Sn<sub>4</sub>IrCo<sub>3</sub>Mg<sub>4</sub> [No. 121]
functional: DFT (LDA)
magnetization M: 0.0 μB/atom

(100)-oriented PtFe<sub>3</sub> surface [No. 139], 5.5 Å thick film
functional: DFT-r2SCAN
remark: doubtful
magnetization M: 2.4 μB/atom

(110)-oriented PdCo<sub>2</sub>Fe<sub>3</sub> surface [No. 123], 7.7 Å thick film
functional: optB88-vdW
magnetization M: 2.1 μB/atom

Ni<sub>2</sub>PtMn<sub>2</sub>Pd<sub>2</sub> [No. 38]
functional: DFT-r2SCAN
remark: not the ground state
magnetization M: 1.5 μB/atom

CdCl2-type CoCl<sub>2</sub>, 2D sheet, 3 ML
functional: DFT (LDA)
magnetization M: 1.0 μB/atom

Ti<sub>2</sub>Cs<sub>2</sub>Te<sub>3</sub>Se [No. 1]
functional: DFT-PBEsol
magnetization M: 0.2 μB/atom

Fe3In [P63/mmc]
functional: DFT-PBEsol
magnetization M: 1.7 μB/atom

Ni<sub>5</sub>Ge [No. 12]
functional: DFT-PBEsol
magnetization M: 0.1 μB/atom